Calculated properties

Calculations on a self-supporting film (orientation (100), thickness 0.85 nm) of TiN [No. 225] (4 atomic layers, 300 K, current along [011]) with PBEsol on rescaled r2SCAN geometries (remark: not checked against measurements) yield a width-normalised ballistic conductance for a chemical potential shift of -0.2 eV of 11.6 G₀/nm, a width-normalised ballistic conductance for a chemical potential shift of -0.1 eV of 12.1 G₀/nm, a width-normalised ballistic conductance for a chemical potential shift of +0.1 eV of 15.3 G₀/nm and a width-normalised ballistic conductance for a chemical potential shift of +0.2 eV of 16.0 G₀/nm.
With scalar-relativistic LDA, we obtain for a free pair of neutral rubidium and cadmium atoms (lowest electronic state found, relative to the separate atoms) (remark: not checked against measurements) an interaction energy at a separation of 3.5 Å of -0.201 eV.
With r2SCAN+rVV10, we obtain for the etch step (*O)3SiH + HF(g) + H2O(g) → (*O)3SiF + H2(g) + H2O(g) (HF replacing H, with H2O as the proton's relay) on α-cristobalite SiO2(101) with 4.9 Si-H per nm² (1.63 nm² cell) a Si-F distance at the transition state (a bond that the reaction forms) of 1.74 Å, a O-H distance at the transition state (a bond that the reaction forms) of 1.02 Å, a H-H distance at the transition state (a bond that the reaction forms) of 1.10 Å, a fluorine–hydrogen separation in the transition state for the bond that breaks of 1.54 Å, an oxygen–hydrogen separation in the transition state for the bond that breaks of 1.14 Å and a silicon–hydrogen separation in the transition state for the bond that breaks of 1.62 Å.
With ωB97M-V//ωB97X-D3(BJ), we obtain for the gas-phase dissociative ionization e⁻ + Ge(NMe2) → Ge + NMe2⁺ + 2 e⁻ (remark: not checked against measurements; an atom's spin-orbit lowering may be too small; a ground state's spin is unsure; the ion is taken intact, though it has a lower isomer) a thermochemical onset at 0 K of 11.95 eV.
Calculations on the etch reaction HfF4(s) + 2 H(Me2amd)(g) → HfF2(Me2amd)2(g) + 2 HF(g) (Me2amd = N,N'-dimethylacetamidinate) of periodic bulk crystal of HfF₄ [C2/c] with RPBE//r2SCAN+rVV10 (remark: only r2SCAN+rVV10 has a lab check's verdict) yield an overall energy of reaction per atom etched of 1.71 eV.
With transition-state theory on rev-vdW-DF2//r2SCAN+rVV10, we obtain for the reaction GeH4 → GeH3* + H* (with the H going to the surface's N, opening one of the surface's Si-N bonds) on a-Si₃N₄ surface bearing 4.3 NH₂ groups and 4.3 NH groups per nm² (1.16 nm² cell, gas at 10 Pa) (remark: this method missed its lab check on sticking probabilities; its edge-sharing tetrahedra may be unusually reactive; one patch of a glass that a learned potential made; the product can fall back, so it assumes a further step that takes 1 s; the slab has a lower form) a log10 of the net turnover frequency in s⁻¹ at 150 °C, neglecting competing reactions of -12.7, a log10 of the net turnover frequency in s⁻¹ at 250 °C, neglecting competing reactions of -12.4, a log10 of the net turnover frequency in s⁻¹ at 350 °C, neglecting competing reactions of -12.1 and a log10 of the net turnover frequency in s⁻¹ at 450 °C, neglecting competing reactions of -11.9.
Calculations on substitutional Ir at the Ni site 1.7 Å below the Ni/Si-terminated NiSi(111) surface (axes b < a < c) with rev-vdW-DF2 (remark: this method missed its lab check on pure metals) yield a substitution energy of Ir for Ni relative to solid Ir and ferromagnetic bulk Ni of -0.37 eV and an energy change on moving the impurity to this site from an equivalent site 4.0 Å below the surface of -0.11 eV.
With harmonic transition-state theory on r2SCAN+rVV10//rev-vdW-DF2, we obtain for breakdown of Co(CH₂CHCH₂)(CO) already adsorbed on Co/Si-terminated CoSi(100) into Co(CO)* and CH₂CHCH₂* (remark: the same calculation in rev-vdW-DF2 missed its lab check on barriers; the energy of spin polarization is rev-vdW-DF2's; the saddle has no imaginary mode on a rigid slab; may be too high, as its change with spin is borrowed; the slab's lower magnetic state isn't used) a log10 of the backward rate constant in site⁻¹ s⁻¹ at 300 °C and unit coverages of 6.2.
Calculations on the F-H pair (F_{O}–Hᵢ) in monoclinic HfO₂ (on the O site with 3 Hf neighbours at a mean 2.08 Å, net spin 1 μB at charge +1 and 0 μB at charge 0, in a metastable form at charge 0) with HISS (remark: one charge is never the lowest (negative U); a lower electronic state was found; such values missed their lab check) yield a reorganization energy in charge state +1, from the optimized geometry of charge state 0 of 0.90 eV, a HR factor, q = +1, starting at the q = 0 geometry of 25, an effective vibrational energy ħΩ of the charge +1 state along the +1/0 configuration coordinate of 29 meV, a reorganization energy in charge state 0, from the optimized geometry of charge state +1 of 0.65 eV, a HR factor, q = 0, starting at the q = +1 geometry of 17 and an effective vibrational energy ħΩ of the charge 0 state along the +1/0 configuration coordinate of 28 meV.
With r²SCAN, we obtain for GaN (wurtzite), Gd content 33.3% of cation sites (stress-free, one quasi-random Ga32Gd16N48 cell, uniform polarization reversal through the layered hexagonal structure) (remark: not checked against measurements) a polarization switching barrier of 280.2 meV per formula unit and a ΔE between final and initial polarization states, E_final − E_initial, with dopants kept on their original sites of 1.2 meV per formula unit.
Calculations on the gas-phase ion-pair formation e⁻ + Zr(NMe2)2(OH)2 → Zr(NMe2)(OH)2⁺ + NMe2⁻ + e⁻ with B2GP-PLYP-D3(BJ)//ωB97X-D3(BJ) (remark: not checked against measurements) yield a thermochemical onset at 0 K of 9.12 eV.
Calculations on the gas-phase reaction Hf(NMe2)3(hmds) → Hf(NMe2)3 + hmds (hmds: bis(trimethylsilyl)amido) with a collision-limit estimate on r2SCAN-D4//PBE0-D3(BJ) (remark: not checked against measurements) yield a log10 k_∞ (s⁻¹), upper bound, 200 °C of -28.3, a log10 k_∞ (s⁻¹), upper bound, 300 °C of -19.6 and a log10 k_∞ (s⁻¹), upper bound, 400 °C of -13.5.
With r2SCAN+rVV10, we obtain for the removal of one surface atom as SiI2(g) on Si(100)-(2×1), with one H on each dimer atom, after replacing 3.4 H per nm² by I (1.18 nm² cell) (remark: not checked against measurements; an upper bound) a lowest-energy removal cost among the sites examined, any ligands taken off the surface of 6.37 eV.
With r2SCAN+SOC + Boltzmann transport with a constant mean free path, we obtain for Li₂Ta₃N₅ [No. 12] (r2SCAN structure, axes b < c < a) (remark: not checked against measurements) an orbital contribution to the transverse MR ratio (3-axis avg., B·λ = 100 T·nm) of 1.9 %, an orbital contribution to the transverse MR ratio (3-axis avg., B·λ = 1000 T·nm) of 50 %, a longitudinal orbital MR (three-axis average, field × mean free path = 100 T nm) of 0.56 % and a longitudinal orbital MR (three-axis average, field × mean free path = 1000 T nm) of 12 %.
Calculations on the dissociation of SiIOC(CH₃)(CHC(CH₃)(O))* into acac* and SiI* on Ru/Si-terminated RuSi(110) (CsCl structure) (acac: acetylacetonate) with optB88-vdW//rev-vdW-DF2 (remark: not checked against measurements) yield a reaction energy relative to isolated adsorbed species, without coadsorbate interactions of 0.48 eV.
With PBE0-D3(BJ), we obtain for the gas-phase reaction SiMe3(NCO) → SiMe3 + NCO (remark: not checked against measurements) a bond dissociation enthalpy (BDE) at 298 K of 507.8 kJ mol⁻¹ and an entropy of reaction at 298 K and 1 bar of 159 J/(mol K).
With ωB97X-D3(BJ), we obtain for the product complex of the gas-phase ligand exchange MoI4 + AlH3 → MoHI3 + AlH2I (triplet) a distance between the Al and I atoms that become bonded in the reaction of 2.46 Å and a Mayer bond order for the aluminum–iodine bond established in the course of the reaction of 1.17.
With r²SCAN, we obtain for an In atom (bonded to 4 O and 1 H; to 5 O without the defect; 1.94 Å from the defect) at an O vacancy holding one H (charge +1; as H on metal; the missing O was bonded to 2 In and 1 Ga; nearest metals Ga at 1.5 Å, In at 2.2 Å, In at 2.7 Å, Ga at 3.5 Å and Ga at 3.6 Å) in InGaZnO₄ (amorphous, quench rate = 270 K/ps) (remark: such values missed their lab check, which had only other elements; a learned potential made the glass) a ¹¹⁵In quadrupolar coupling constant C_Q of -120 MHz and a η (EFG) of 0.83.
With r²SCAN, we obtain for an Ir-for-In substitution in bixbyite In₂O₃ (charge 0, on the In site with 6 O at 2.18 Å) (remark: such values missed their lab check) an initial-state O 1s core-level binding-energy shift relative to the perfect crystal, averaged over 6 atoms 2.1 Å from the defect center of 0.25 eV.
Calculations on a polar o-phase (Pca21) ZrO₂ (111) film with 5 layers of metal ions and vacuum on both sides (polar axis c, with 1 × (O replaced by 2 F) on each face per 46 Å² cell) with r2SCAN+rVV10 (remark: not checked against measurements; it may have no barrier to the lower form; only metastable) yield a polar displacement in the middle of the film as a fraction of the bulk value, along the bulk displacement direction of 65 %, an abs. IP polar displacement, cations vs. anions, film center of 0.189 Å and a polar shift of the cation sublattice against the anion sublattice at the slab center, toward the positive face of 0.061 Å.
Calculations on an interstitial B atom in TaN [No. 187] (most stable site, B taken from α-rhombohedral B) with PBEsol on rescaled r2SCAN geometries (remark: not checked against measurements) yield a dissolution energy neglecting zero-point vibrations of 5.06 eV.
Calculations on breakdown of CCN already adsorbed on Al/Co-terminated CoAl(110) into CN* and adsorbed C with RPBE//rev-vdW-DF2 yield a transition-state energy relative to the adsorbed reactant of 1.41 eV.
With PBE0-D3(BJ)//ωB97X-D3(BJ), we obtain for gaseous TaO(OMe) (name: methoxooxotantalum) a singlet-to-triplet electronic energy change of 0.29 eV.
Calculations on the (111) intrinsic stacking fault in InP [No. 216] (under 3% compressive strain along the plane's normal, counting the work against that constant stress) with HSE06 on r2SCAN geometries yield a potential energy offset for electrons across the fault, cation-face side minus anion-face side of 0.045 eV.